Formula & Symmetry & Case & Functional & Remark & Result \\
\hline
a-In–Ga–Zn–O with cation ratio In:Ga:Zn = 4:1:1 & - & O atom (bonded to 2 In and 1 Zn; 3.07 Å from the defect) at an O vacancy holding one H (charge -1; as H on metal; the missing O was bonded to 4 In; nearest metals Ga at 1.7 Å, In at 1.7 Å, In at 1.8 Å, In at 3.2 Å and Zn at 3.6 Å) & HSE06 on r2SCAN geometries & such values missed their lab check; a learned potential made the glass; it may ionize in a larger cell; metals trap two of the electrons, and in HSE06 such forms are almost never as stable as charge +1 & C_Q(¹⁷O) 5.03 MHz \\
bimolecular gas-phase exchange ZnCl2 + AlI3 → ZnClI + AlClI2 & - & - & CCSD(T)//ωB97X-D3(BJ) & not checked against measurements & reaction enthalpy ΔHr (298 K) -31.0 kJ mol⁻¹ \\
bare TiN(100) & - & reaction [C4H3S]* + Ru(tmm)(CO)3 → [C4H3S]Ru(tmm)(CO)2* + CO (Ru(tmm)(CO)3 = tricarbonyl(trimethylenemethane)ruthenium) at a full inhibitor layer of thiophene (bound by thiophene → C4H3S* + ½ H2; 3.9 per nm²), 1.78 nm² cell, gas at 10 Pa & transition-state theory on rev-vdW-DF2//r2SCAN+rVV10 & not checked against measurements; with estimated vibrations & Arrhenius parameter Ea for the rate constant from the adsorbed state at 250 °C 1.85 eV; log10 of the rate constant from the adsorbed state in s⁻¹ at 250 °C -4.7; log kb (base 10, backward reaction, s⁻¹) at 250 °C 9.2; log10 of the fraction of impinging molecules that react at 250 °C -18.4 \\
a-SiO2 with a surface OH coverage of 4.1 per nm² & - & reaction O-[C6H15Si]* + HfCl4 → O-HfCl3* + [C6H15Si]Cl at a full inhibitor layer of butyl(dimethylamino)dimethylsilane (bound by SiMe2(nBu)(NMe2) + H* → SiC6H15* + C2H7N; 2.1 per nm²), lateral cell area: 1.45 nm² & r2SCAN+rVV10 & not checked against measurements; one patch of a glass that a learned potential made; the slab has a lower form & transition-state energy relative to the separated reactants 1.24 eV; reaction barrier from the adsorbed state 2.04 eV; ΔE, separated reactants → adsorbed products 0.46 eV; net reaction energy with reactants and products at infinite separation 0.73 eV \\
SiH3Br adsorbed on Si-terminated Mo3Si(110) & - & - & rev-vdW-DF2 & this method missed its lab check; some starts fell apart, so it may be short-lived & adsorption energy E_ads (negative = bound) -1.63 eV; ΔEf (vs. SiH4(g), HBr(g), H2(g)) -2.37 eV \\
gallium–cesium neutral-atom pair in isolation & - & lowest electronic state found, head-on collision, vs. center-of-mass energy & scalar-relativistic CCSD(T) & not checked against measurements & r_min(E = 1 eV) 2.423 Å; r_min(E = 3 eV) 2.164 Å; r_min(E = 10 eV) 1.816 Å; r_min(E = 30 eV) 1.494 Å; r_min(E = 100 eV) 1.161 Å; r_min(E = 300 eV) 0.903 Å \\
disordered RuO2 layer on Ru(0001), with 3.8 OH per nm² (a model of ruthenium's native oxide) & - & reaction RuO4 → RuO3* + O*, 1.57 nm² cell, gas at 10 Pa & transition-state theory on rev-vdW-DF2//r2SCAN+rVV10 & this method missed its lab check on sticking probabilities; a structure isn't fully relaxed; includes a rearrangement of the surface; its electronic state is in doubt; one patch of a glass that a learned potential made; with estimated vibrations & log10 of the rate constant from the adsorbed state in s⁻¹ at 250 °C 6.4 \\
gas-phase reaction NbBr4 → NbBr3 + Br & - & - & ωB97M(2)//PBE0-D3(BJ) & not checked against measurements & heat of reaction, ΔH, at 298 K 340.8 kJ mol⁻¹ \\
beta-trisilicon tetranitride & - & O_i & G0W0 from r2SCAN + r2SCAN relaxation energies & a lower state may be missing; the host's gap may be too narrow; not converged with the cell's size; not checked against measurements & E(-/0) - E_VBM 3.00 eV; E(2-/-) - E_VBM 2.91 eV \\
GaEt3 adsorbed on Si(100)-(2×1), with one H on each dimer atom & - & adsorbed without dissociation, 0.85/nm² & r2SCAN+rVV10 & - & closest bonding distance of adsorbate Ga to surface H 2.06 Å; largest Ga-C bond length change, adsorbed minus free molecule 0.014 Å \\
gas-phase dissociative electron attachment e⁻ + Si(nBu)Cl2 → Si(nBu)Cl⁻ + Cl & - & - & B2GP-PLYP-D3(BJ)//ωB97X-D3(BJ) & not checked against measurements & thermodynamic threshold (T = 0 K) 2.53 eV \\
gas-phase ligand-exchange pathway from SiH3N(CH3)2 + Al(C2H5)3 to SiH2(CH2CH3)(N(CH3)2) + AlH(C2H5)2 & - & - & PW6B95-D3(BJ)//ωB97X-D3(BJ) & not checked against measurements & ΔH‡ (298 K, singlet path, vs. separated reactants) 29.6 kJ mol⁻¹ \\
a-HfO2 with a surface OH coverage of 6.7 per nm² & - & H2O adsorbed on a full inhibitor layer of acetic acid (bound by AcOH + OH* → C2H3O2* + H2O; 6.7 per nm²), lateral cell area: 1.19 nm² & rev-vdW-DF2//r2SCAN+rVV10 & r2SCAN+rVV10 missed its lab check on layers' densities and losses; one patch of a glass that a learned potential made & adsorption energy for molecular (undissociated) adsorption, negative if favorable -0.56 eV \\
bare Ru(0001) & - & reaction [CH3S]* + Ru(EtCp)2 → EtCp* + [CH3S]Ru(EtCp) (Ru(EtCp)2 = bis(ethylcyclopentadienyl)ruthenium) at a full inhibitor layer of methanethiol (bound by MeSH → CH3S* + ½ H2; 6.3 per nm²), 1.57 nm² cell & r2SCAN+rVV10 & not checked against measurements & net reaction energy with reactants and products at infinite separation 3.49 eV \\
gaseous Ge(vinyl)3 & - & name: trivinylgermanium & ωB97X-D3(BJ) & - & ZPE correction 3.464 eV \\
SiO adsorbed on Al-terminated theta-CuAl2(001) & - & - & detailed balance with unit sticking on RPBE//rev-vdW-DF2 & the same calculation in rev-vdW-DF2 missed its lab check on binding energies & log10(k_des/s⁻¹) at 200 °C -5.8; log10(k_des/s⁻¹) at 300 °C -1.9; log10(k_des/s⁻¹) at 400 °C 0.8 \\
polar o-phase Hf0.5Zr0.5O2 (Pca2_1) doped with La on 6.25% of cation sites, with 1.56% of the O sites vacant for charge compensation and a further 1.56% vacant uncompensated & - & unstressed, one Hf15Zr15La2O62 special quasi-random structure, single-domain, long axis labelled 1, positive 3 along the polarization relative to the fluorite parent phase & r2SCAN+rVV10 & not checked against measurements; the gap is narrow, which makes responses unsure & stiffness tensor element c11 357 GPa; stiffness tensor element c22 360 GPa; stiffness tensor element c33 356 GPa; stiffness tensor element c23 120 GPa; stiffness tensor element c13 109 GPa; stiffness tensor element c12 140 GPa \\
O⁻ formation from gas-phase CO by electron attachment with loss of atomic C & - & - & B2GP-PLYP-D3(BJ)//ωB97X-D3(BJ) & not checked against measurements & thermodynamic threshold (T = 0 K) 9.56 eV \\
β-ZrF4(100) carrying one extra ZrF4 formula unit & - & reaction Zr(C2H5)* + 3 F* → ZrF3(C2H5)(g) at the added Zr atom (originally bonded to 6 F), lateral cell area of 1.54 nm² & ωB97M-V//r2SCAN+rVV10 & not checked against measurements & E_des of the etch product 2.37 eV \\
Ge(100)-(2×1):H with one H per dimer atom & - & etch step (*Ge)2(*GeH)GeH + H2O(g) + H2O(g) → (*Ge)(*GeH)GeH(OH) + *GeH + H2O(g) (H2O breaking the Ge-Ge back bond, with a second H2O as the proton's relay), periodic slab with a lateral area of 1.28 nm² & r2SCAN+rVV10 & - & change in outward dipole moment per cell from the initial surface to the transition state 0.10 e Å; shift in the out-of-plane dipole per cell relative to the pre-step surface (positive toward vacuum, after reaction and loss of any volatile product) -0.22 e Å \\
reaction TaCl3Br(g) + e⁻ → TaCl3⁻(g) + Br(g) & - & - & CCSD(T)//ωB97X-D3(BJ) & not checked against measurements; a ground state's spin is unsure & thermodynamic threshold (T = 0 K) 2.29 eV \\
substitutional Sn at the Al site of the Σ5 (310)[001] symmetric tilt grain boundary in CsCl-type RuAl & - & substitutional at an Al site 0.9 Å from the GB plane, one solute per 0.84 nm² & DFT (r2SCAN) & not checked against measurements & energy of the segregated solute minus that of the solute on a substitutional site in bulk RuAl 0.19 eV \\
antipolar orthorhombic (Pbca) ZrO2 with B on 6.25% of the cation sites and compensating vacancies on 1.56% of the O sites & - & stress-free, one quasi-random Zr30B2O63 cell & HSE06 on r2SCAN+rVV10 geometries & not checked against measurements & energy relative to the polar orthorhombic Pca2_1 phase -2.0 meV per formula unit \\
wurtzite GaN & P63mc & vacancy of Ga, charge -2, spin 1/2, about Cs symmetry, nucleus: Ga with 4 N at 1.94 to 1.96 Å, 4.74 Å from the atom with the most spin, mean of 2 alike & hybrid DFT (HSE06) & the isotropic part lacks core polarization & A_iso(⁶⁹Ga) 4.29 MHz; Ga-69 dipolar hyperfine constant A_dip (A∥ = A_iso + 2A_dip) 1.88 MHz \\